With r2SCAN ΔSCF, we obtain for an O atom (of a hydroxyl; neighbours In at 2.03 Å (which has 4 O), In at 2.17 Å (6 O); H at 0.969 Å; 0.97 Å from the defect) at interstitial H (charge +1; as a hydroxyl; nearest metals In at 2.4 Å, In at 2.4 Å, In at 3.0 Å, Ga at 3.1 Å and Ga at 3.1 Å) in amorphous oxide of In and Ga in the atomic ratio 2:1 (remark: a learned potential made the glass; without the cell's charged background, about 0.2 eV higher per unit of positive charge) a core-level O 1s binding-energy shift (relative to its element's mean in the defect-free film) of 1.14 eV.
With HSE06, we obtain for a substitutional Ga impurity paired with a Mn interstitial in silicon (Si) (charge 0, spin 2, about Cs symmetry, nucleus: Si with 4 Si at 2.34 to 2.43 Å and 1 Mn at 2.45 Å, 2.45 Å from the atom with the most spin) (remark: the isotropic part lacks core polarization) a principal ²⁹Si hyperfine value (smallest in size) of 15.3 MHz, a principal ²⁹Si hyperfine value (middle in size) of 15.9 MHz and a principal ²⁹Si hyperfine value (largest in size) of 19.7 MHz.
Calculations on the band of the rock of CH3 bonded to Si (the 3rd highest in wavenumber of 3 such; one mode per cell) at the reacting site after the step SiMe3(NMe2) → SiMe3* + NMe2* on clean β-Si3N4(0001) surface (supercell cross-section 1.5 nm²) with rev-vdW-DF2 (remark: such values missed their lab check in r2SCAN+rVV10; the product may have lower forms) yield a harmonic wavenumber of 729 cm-1.
Calculations on an O atom (in HO2; bonded to O, and to 2 In of the surface) of the adsorbed product of the step OH* + H2O2 → OOH* + H2O on hydroxylated bixbyite In2O3(111), with 3.4 bridging OH per nm² (coverage 0.56 per nm²) with r2SCAN ΔSCF on r2SCAN+rVV10 geometries (remark: not checked against measurements; the product may have lower forms; less sure, as electrons probably drifted into a level that the hole pulls down) yield a core-level O 1s binding-energy shift (relative to O bonded to H and O in gaseous H2O2) of -4.57 eV and a final-state (screening) part of the O 1s shift (relative to O bonded to H and O in gaseous H2O2) of -3.27 eV.
With r2SCAN+rVV10//rev-vdW-DF2, we obtain for the reaction Ni(dmap)2* → Ni(dmap)* + dmap* on Ni/Si-terminated NiSi(111) precovered with 13.0 Si per nm² (1.54 nm² cell, dmap: 1-dimethylamino-2-propoxide) (remark: the same calculation in rev-vdW-DF2 missed its lab check on clean surfaces' barriers; the search may have missed a lower arrangement of the layer; the clean surface was searched harder than the layer; it binds differently on the clean surface; the clean surface's cell may differ in width) an energy of the transition state less that on the clean surface, both relative to the gas of 2.97 eV.
With r2SCAN, we obtain for W [Pm-3n] (A15 structure, in tension along [110], other stresses relaxed) (remark: this method missed its lab check; in r2SCAN an instability sets in before the peak) an ideal tensile strength (first peak of the true stress) of 36.4 GPa and a ratio of the ideal strength to the Young's modulus of 0.110.
Calculations on a primary knock-on carbon atom in silicon carbide (SiC) [#186] (4H, [0.45 0.55 -1 0.12] PKA from one of the symmetry-inequivalent sites, CN = 4 (Si), 192-atom box, 0 K, 26° off a NN direction, impact parameter b = 0.8 Å for C at 3.0 Å downrange) with r2SCAN molecular dynamics yield a greatest kinetic energy of any other atom (after a recoil of 11.9 eV) of 3.3 eV, a greatest kinetic energy of any other atom (after a recoil of 17.2 eV) of 4.8 eV, a greatest kinetic energy of any other atom (after a recoil of 20.6 eV) of 5.8 eV, a greatest kinetic energy of any other atom (after a recoil of 24.8 eV) of 6.8 eV, a greatest kinetic energy of any other atom (after a recoil of 29.7 eV) of 7.9 eV and a greatest kinetic energy of any other atom (after a recoil of 35.7 eV) of 9.2 eV.
Calculations on a F interstitial in molybdenum monocarbide (MoC) [#187] (energetically preferred site, F with 3 Mo and 6 C neighbors) with r2SCAN yield a vibrational energy ħω of F in the fixed host (lowest of three modes) of 43 meV, a vibrational energy ħω of F in the fixed host (middle of three modes) of 97 meV and a vibrational energy ħω of F in the fixed host (highest of three modes) of 97 meV.
With r2SCAN, we obtain for an O vacancy with added N near the interface of amorphous HfO2 on amorphous In3GaZn2O8 (0.5 Å into the amorphous In3GaZn2O8 from interface 1) (remark: one site in one model; shallow levels aren't counted; the passivant doesn't stay bonded at the defect; includes a wider rearrangement of the stack; a more oxidized form may be more stable) a stable charge with the Fermi level at the VBM of amorphous In3GaZn2O8 of 5 e.
With HSE06-D3(BJ)//r2SCAN+rVV10, we obtain for the reaction O-Zr(C5H5)(NMe2)2* + H2O → O-Zr(C5H5)(NMe2)(OH)* + HNMe2 (co-reactant's ligand exchange; following O-H* + ZrCp(NMe2)3 → O-Zr(C5H5)(NMe2)2* + HNMe2; the grafted Zr is bonded to two O and one OH of the surface) on hydroxylated m-ZrO2(001) (7.5 bridging OH nm⁻²) (slab area 1.07 nm² per cell) (remark: not checked against measurements) an adsorption energy before reaction (negative if bound) of -0.84 eV, a reaction energy (from the separated reactants to the separated products) of -0.38 eV, a reaction energy (from the separated reactants to the separated products, at the best site found) of -1.20 eV, a reaction energy (from the separated reactants to the adsorbed products, before desorption) of -1.22 eV and a desorption energy of the gaseous product of 0.84 eV.
Calculations on Si-site Ga paired with O-site S in α-quartz silica (charge +2, spin 1/2, about C1 symmetry, nucleus: O with 2 Si at 1.62 Å, 2.86 Å from the atom with the most spin) with r2SCAN on HSE06 geometries yield a quadrupole coupling eQVzz/h of ¹⁷O of -5.11 MHz and a net spin on the atom (in its Voronoi cell) of 0.033 electrons.
With PBEsol, we obtain for Ni diffusion along the coincidence interface of Cu(111) with β-Si3N4(0001) (lattices matched 9:1 by surface cells, in-plane rotation 0°, Si3N4 lattice strained to fit by -0.3% and -0.3%) (remark: the same calculation in r2SCAN missed its lab check; an idealized interface) an activation energy including any defect formation (along [-101]) of 2.25 eV, an activation energy including any defect formation (along [1-21]) of 2.25 eV, an activation energy in the easiest direction minus the bulk's of -0.13 eV and an activation energy in the easiest direction minus the bulk's, plus the segregation energy of -0.43 eV.
Calculations on the reaction Ir(hfac)(CO)2(g) + 1/2 BH3(g) → Ir(s) + 1/2 BH2OC(CF3)(CHC(CF3)(O))(g) + 1/2 Hhfac(g) + 2 CO(g) (Hhfac: hexafluoroacetylacetone (enol), hfac: hexafluoroacetylacetonate) with ωB97M(2) with measured sublimation enthalpies (remark: the same calculation in ωB97M-V missed its lab check) yield a reaction enthalpy at 298 K of 0.48 eV.
Calculations on the decomposition of adsorbed Al(N(CH3)2)Cl to adsorbed AlCl and N(CH3)2 on the Al/Ru termination of RuAl(110) with rev-vdW-DF2 yield a Al-N distance in the transition state (breaking bond) of 2.30 Å, a magnitude of the transition state's imaginary frequency (rigid slab) of 118 cm-1, a net Bader charge on the adsorbate in the transition state of 0.32 e and a zero-point correction to the forward barrier of -0.05 eV.
Calculations on a surface Ti atom (bonded to 5 O, and to O of the adsorbate; 1.5 Å below the adsorbate-free surface's top heavy atom) beside the adsorbed product of the step O-Ti(OtBu)3* + H2O → O-Ti(OH)(OtBu)2* + tBuOH (earlier: Ti(OtBu)4 binds at O-H and loses OtBu as tBuOH) on surface-hydroxylated anatase TiO2(001) (4.7 OH_t/nm²) (at a coverage of 0.78/nm²) with HSE06 ΔSCF on r2SCAN+rVV10 geometries (remark: its lab check passed, but had no case like this; the real surface's full reconstruction is left out; its calibration, in a metal, may not carry over; the product may have lower forms; less sure for a transition metal in a compound) yield a core-level Ti 2p3/2 binding energy (from the vacuum level of the adsorbate-free surface, calibrated to one measured line) of 463.71 eV.
Calculations on monolayer GaSe-type AlSe on a polar monolayer of CuInP2Se6 (√3×√3 on 1×1 cells, rotated by 30°, the polar layer strained to fit, the polar layer's dipole away from GaSe-type AlSe, which lies on its side without the Cu) with r2SCAN+rVV10 (remark: not checked against measurements) yield a valence band maximum relative to the vacuum above (at 0.57 of the way from Γ to M in the supercell's folded zone) of -5.982 eV, a share of the valence band maximum on layer 1 from the bottom of 14 %, a share of the valence band maximum on layer 2 from the bottom of 86 %, a conduction band minimum relative to the vacuum above (at Γ in the supercell's folded zone) of -4.683 eV, a share of the conduction band minimum on layer 1 from the bottom of 98 % and a share of the conduction band minimum on layer 2 from the bottom of 2 %.
Calculations on a substitutional Al impurity paired with a substitutional N impurity in diamond (carbon) (charge +1, spin 1/2, about Cs symmetry, nucleus: C with 4 C at 1.49 to 1.56 Å, 1.49 Å from the atom with the most spin, mean of 2 alike) with HSE06 (remark: probably depends on the cell's size) yield an isotropic ¹³C hyperfine coupling a of -6.49 MHz, an axial ¹³C hyperfine coupling b (A∥ = a + 2b) of 2.05 MHz, a net spin on the atom (in its Voronoi cell) of 0.008 electrons, a net s spin on the atom (in its PAW sphere) of -0.001 electrons and a net p spin on the atom (in its PAW sphere) of 0.004 electrons.
Calculations on Sb-site I in aluminum antimonide (AlSb) with r2SCAN+rVV10 with HSE06 band edges (remark: spin-orbit coupling matters here, and is left out) yield a transition level above valence band (+2/0) of 1.21 eV and a transition level below conduction band (+2/0) of 0.55 eV.
With LDA, we obtain for Hf0.5Zr0.5O2:N,F in the polar Pca21 orthorhombic phase, 3.12% N and 3.12% F anion-site substitution (unstressed, one Hf16Zr16O60N2F2 special quasi-random structure, single-domain, long axis labelled 1, positive 3 along the polarization relative to the fluorite parent phase) (remark: not checked against measurements) a piezoelectric constant e33 of -1.28 C/m², a piezoelectric constant e31 of -1.13 C/m², a piezoelectric constant e32 of -1.38 C/m², a piezoelectric constant e15 of -0.17 C/m² and a piezoelectric constant e24 of 0.68 C/m².
With HSE06 on r2SCAN geometries, we obtain for an In atom (bonded to 5 O; 2.61 Å from the defect) at an O vacancy holding two H (charge 0; as two H on metals; the missing O was bonded to 2 Ga; nearest metals Ga at 1.7 Å, Ga at 1.9 Å, Ga at 2.6 Å, In at 3.4 Å and In at 3.5 Å) in amorphous oxide of In and Ga in the atomic ratio 1:2 (remark: such values missed their lab check, which had only other elements; a learned potential made the glass; includes a lasting rearrangement of the glass) a quadrupole coupling C_Q of ¹¹⁵In of 203 MHz.
With transition-state theory on PBEsol with r2SCAN+rVV10's prefactor, we obtain for a single Ta adatom at an A step (with a square microfacet) of Cu(111) (remark: the same calculation in r2SCAN+rVV10 missed its lab check on barriers; the adatom is metastable, as it's lower once it enters or rearranges the surface; functionals disagree on its spin) a rate per path of hopping on the terrace (25 °C) of 5.7e+10 s⁻¹.
With optB88-vdW//rev-vdW-DF2, we obtain for Ni(CH2CHCH2)* dissociation to Ni(CH2CHCH)* + H* at the (111) surface of nickel (remark: this method puts whole depositions too far uphill) a reaction energy (each species adsorbed separately) of 0.13 eV.
Calculations on one Hf atom on free-standing monolayer 1H-MoS2 with Re in place of one Mo (where it lands) with r2SCAN+rVV10 (remark: this method missed its lab check) yield a distance from the sheet's mid-plane of 2.38 Å.
With PBEsol on HSE06 geometries, we obtain for interstitial Au in alpha-Al2O3 [R-3c] (charge 0, spin 1/2, about C1 symmetry, nucleus: Au with 3 O at 2.13 to 2.23 Å and 4 Al at 2.28 to 2.41 Å, part of the defect and with the most spin) (remark: this charge is never the stable one) a net spin on the atom (in its Voronoi cell) of 0.227 electrons.